When MgAu2Al (space group P4/mmm) is calculated with HSE06, the density of electronic states g(E) within roughly 0.2 eV on either side of the Fermi level is 0.227 states/eV per atom and the average Fermi velocity is 12.07 10⁵ m/s. We ran HSE06 on Ti2SSeTe2 (space group P3m1, trigonal) ((0001) plane strained biaxially by -1.2%) and found that its density of electronic states g(E) within roughly 0.2 eV on either side of the Fermi level is 0.307 states/eV per atom. We ran PBEsol on HfZr2Ni (space group P4/mmm, tetragonal) (with the lattice vectors of HfZr2Pd) and found that its density of electronic states g(E) within roughly 0.2 eV on either side of the Fermi level is 0.974 states/eV per atom and its average Fermi velocity is 3.006 10⁵ m/s. When Zr2B (space group R3m, rhombohedral) is calculated with HISS, the density of electronic states g(E) within roughly 0.2 eV on either side of the Fermi level is 0.414 states/eV per atom. When PdNi2Ga (space group P4/mmm, tetragonal) (+1.6% biaxial strain in (110), no Poisson relaxation) is calculated with AM05, the density of electronic states g(E) within roughly 0.2 eV on either side of the Fermi level is 0.969 states/eV per atom, the average Fermi velocity is 2.442 10⁵ m/s, the spin polarization P close to the Fermi level is -44.26 %, the max. atomic spin moment ms is 0.344 μ_B, the energy relative to the unstrained structure is 7.766 meV/atom and the mean in-plane normal stress in the tension-positive convention is 6.623 GPa. We ran r²SCAN+SOC on PtAu5 (space group Cmmm, orthorhombic) ((100) plane strained biaxially by -2.4%) and found that its density of electronic states g(E) within roughly 0.2 eV on either side of the Fermi level is 0.281 states/eV per atom, its energy relative to the unstrained structure is 9.198 meV/atom and its mean in-plane normal stress in the tension-positive convention is -4.070 GPa. We ran r²SCAN+rVV10 on PdCuIn4 (space group I422, tetragonal) (remark: doubtful) and found that its density of electronic states g(E) within roughly 0.2 eV on either side of the Fermi level is 0.371 states/eV per atom. We ran r2SCAN on K2AlF6 (space group P-3m1, trigonal) and found that its density of electronic states g(E) within roughly 0.2 eV on either side of the Fermi level is 1.419 states/eV per atom, its VRH shear modulus G is 15.85 GPa, its isotropic Young's modulus in the Voigt–Reuss–Hill (VRH) scheme is 41.59 GPa, its elastic stiffness c11 is 64.07 GPa, its elastic stiffness c12 is 28.42 GPa and its elastic stiffness c13 is 25.42 GPa. We ran TM on PdAgC2 (space group R-3m) and found that its density of electronic states g(E) within roughly 0.2 eV on either side of the Fermi level is 0.473 states/eV per atom and its average Fermi velocity is 3.657 10⁵ m/s. When ZrAg2In (space group P2/m) is calculated with HSE06, the density of electronic states g(E) within roughly 0.2 eV on either side of the Fermi level is 0.367 states/eV per atom and the average Fermi velocity is 6.117 10⁵ m/s. We ran PBEsol+SOC on PdPtBr6 (space group R-3, rhombohedral) and found that its density of electronic states g(E) within roughly 0.2 eV on either side of the Fermi level is 0.820 states/eV per atom. We ran PBEsol on In4NPAs2 (space group R3m, rhombohedral) (uniaxial strain ∥ [1-100]: +2%, transverse dimensions constant) and found that its density of electronic states g(E) within roughly 0.2 eV on either side of the Fermi level is 0.097 states/eV per atom, its energy relative to the unstrained structure is 2.872 meV/atom and its σ (uniaxial, tension positive) is 1.887 GPa. We ran r2SCAN on CrCoNi2 (space group P4/mmm, tetragonal) and found that its density of electronic states g(E) within roughly 0.2 eV on either side of the Fermi level is 0.970 states/eV per atom, its average Fermi velocity is 2.893 10⁵ m/s, its spin polarization P close to the Fermi level is 47.97 % and its max. atomic spin moment ms is 2.224 μ_B. We ran r2SCAN on Au2CuAl (space group Cmmm, orthorhombic) (with the lattice vectors of Pd2CuAl) and found that its density of electronic states g(E) within roughly 0.2 eV on either side of the Fermi level is 0.239 states/eV per atom, its average Fermi velocity is 11.51 10⁵ m/s, its direction-averaged ωp is 8.430 eV and its mean ρ0 × λ over crystal directions is 8.615 10⁻¹⁶ Ω m². We ran HSE06 on Mg2Y2LuIn (space group P-3m1) and found that its density of electronic states g(E) within roughly 0.2 eV on either side of the Fermi level is 0.562 states/eV per atom. When La2Pd2PSbO2 (space group P4mm, tetragonal) is calculated with optPBE-vdW, the density of electronic states g(E) within roughly 0.2 eV on either side of the Fermi level is 0.459 states/eV per atom. We ran TM on Ta3Cu (space group Pm-3n) (on the lattice of Ta3Au) and found that its density of electronic states g(E) within roughly 0.2 eV on either side of the Fermi level is 1.496 states/eV per atom. When Zr6C2O (space group P-31m, trigonal) is calculated with PBEsol, the density of electronic states g(E) within roughly 0.2 eV on either side of the Fermi level is 0.948 states/eV per atom. We ran r2SCAN on TaTiSi (space group I4/mmm) and found that its density of electronic states g(E) within roughly 0.2 eV on either side of the Fermi level is 0.547 states/eV per atom. We ran r2SCAN on BaPdCuGa (space group R3m, rhombohedral) (+3% biaxial strain in (0001), no Poisson relaxation) and found that its density of electronic states g(E) within roughly 0.2 eV on either side of the Fermi level is 0.564 states/eV per atom, its average Fermi velocity is 5.349 10⁵ m/s, its energy relative to the unstrained structure is 21.31 meV/atom and its mean in-plane normal stress in the tension-positive convention is 4.634 GPa. We ran OFR2 on Zr2AuZn (space group Pmmm, orthorhombic) and found that its density of electronic states g(E) within roughly 0.2 eV on either side of the Fermi level is 0.840 states/eV per atom and its average Fermi velocity is 4.555 10⁵ m/s. We ran HSE06 on LaCuGe2Si (space group I4mm, tetragonal) and found that its density of electronic states g(E) within roughly 0.2 eV on either side of the Fermi level is 0.267 states/eV per atom. We ran LDA on LiHfCu4 (space group F-43m) and found that its density of electronic states g(E) within roughly 0.2 eV on either side of the Fermi level is 0.571 states/eV per atom. We ran r²SCAN+SOC on LiBa2TiO6 (space group Fm-3m, cubic) (with the lattice vectors of LiBa2RuO6) and found that its density of electronic states g(E) within roughly 0.2 eV on either side of the Fermi level is 0.652 states/eV per atom, its max. atomic spin moment ms is 0.467 μ_B and its magnitude of the largest atomic orbital magnetic moment is 0.008 μ_B.